Q: What does r²SCAN give for monoclinic O2Pb [C2/m]?
A: The mean bond length at the Pb site for 6-fold coordination is 2.185 Å.

Q: What does PBEsol give for wolframite-type NbO4Sc?
A: The G_Hill is 65.39 GPa, the isotropic Young's modulus in the Voigt–Reuss–Hill (VRH) scheme is 174.4 GPa, the highest Gamma-point phonon wavenumber of the calculated cell is 808.4 cm-1, the Poisson's ratio νH in the Hill approximation is 0.333, the longitudinal sound velocity vl (polycrystalline) is 7.349 km s⁻¹ and the aggregate shear-wave velocity VS is 3.674 km s⁻¹.